Compound, Symmetry, Case, Method, Remark, Result
Sr-substituted m-phase Hf₀.₅Zr₀.₅O₂ (P21/c) with a Sr cation fraction of 3.12% and a compensating O-vacancy fraction of 1.56%, -, "lattice-matched to the polar phase's (001) plane under +1% biaxial strain, own minimum-energy orientation, cation disorder from a single Zr₁₆Hf₁₅SrO₆₃ SQS", r2SCAN+rVV10, -, density 7.747 g/cm³; effective polar phonon frequency 332 cm-1
AlMo₃, "Pm3̄n, cubic", "Al lattice sites left vacant at random, concentration 25% on the aluminum sublattice, 6.2 per 100 sites overall", GGA-PBEsol, -, density 8.88 g/cm³; volume change from the perfect crystal with as many sites (uncertain by 0.5 points or more) -2.6 %
t-ZrO₂:Gd (P42/nmc) with 6.25% Gd on the cation sublattice and 1.56% charge-compensating V_O on the O sublattice, -, "lattice-matched to the polar phase's (111) plane under -3% biaxial strain, own minimum-energy orientation, cation disorder from a single Zr₃₀Gd₂O₆₃ SQS", r2SCAN+rVV10, "the tetragonal cell is distorted, and is tetragonal only on average", density 6.140 g/cm³; effective polar phonon frequency 279 cm-1
polar o-HfO₂ co-doped on the cation sublattice with In (12.5%) and Nb (12.5%), -, "fully relaxed Hf₂₄In₄Nb₄O₆₄ supercell, one special quasi-random structure", r2SCAN+rVV10, -, density 9.622 g/cm³; effective polar phonon frequency 301 cm-1
tetragonal P42/nmc Hf₀.₅Zr₀.₅O₂, -, "lattice-matched to the polar phase's (101) plane under -2% biaxial strain, own minimum-energy orientation, cation disorder from a single Hf₁₆Zr₁₆O₆₄ SQS", r2SCAN+rVV10, -, density 8.474 g/cm³; effective polar phonon frequency 218 cm-1
amorphous Hf₄₁Si₁₁N₄₈ (a-Hf₄₁Si₁₁N₄₈), -, ISPIN = 1, RPBE on rescaled r2SCAN cells, not checked against measurements; a learned potential made the glass, density 9.56 g/cm³
Al3Ti, I4/mmm, "antisite disorder, D022 structure, long-range order parameter 0.75, where 1 is ordered and 0 random", GGA-PBEsol, -, density 3.38 g/cm³; volume change from the perfect crystal with as many sites (uncertain by 0.5 points or more) 1.4 %
polar o-ZrO₂ co-doped on the cation sublattice with Al (6.25%) and Ta (6.25%), -, "(001) film, -2% biaxial strain, one Zr₂₈Al₂Ta₂O₆₄ SQS", r2SCAN+rVV10, -, density 6.369 g/cm³; effective polar phonon frequency 321 cm-1
wz-AlN with a cation-site In concentration of 41.7%, -, "fully relaxed Al₂₈In₂₀N₄₈ supercell, one special quasi-random structure", r2SCAN+rVV10, -, density 5.238 g/cm³; effective polar phonon frequency (perpendicular to c) 565 cm-1; effective polar phonon frequency (along c) 533 cm-1
wurtzite AlN with Ca on 16.7% of the cation sites and Hf on 16.7% of the cation sites, -, "(0001) film at +3% biaxial strain, one quasi-random Al32Ca8Hf8N48 cell", r2SCAN+rVV10, -, density 4.575 g/cm³; effective polar phonon frequency (perpendicular to c) 529 cm-1; effective polar phonon frequency (along c) 452 cm-1
wurtzite-structure GaN containing 16.7 at.% zinc and 16.7 at.% hafnium relative to total cations, -, "fully relaxed Ga₃₂Zn₈Hf₈N₄₈ supercell, one special quasi-random structure", r2SCAN+rVV10, -, density 7.006 g/cm³; effective polar phonon frequency (perpendicular to c) 520 cm-1; effective polar phonon frequency (along c) 449 cm-1
tetragonal (P42/nmc) HfO2 with Sc on 6.25% of the cation sites and compensating vacancies on 1.56% of the O sites, -, "clamped to the polar phase's (111) plane at +2% biaxial strain, in its own lowest orientation, one quasi-random Hf30Sc2O63 cell", r2SCAN+rVV10, "the tetragonal cell is distorted, and is tetragonal only on average", density 10.015 g/cm³; effective polar phonon frequency 246 cm-1